ωB97X-D3(BJ) gives gaseous GaBr⁻ (doublet, anion of: gallium monobromide) a d(Ga–Br) of 2.541 Å.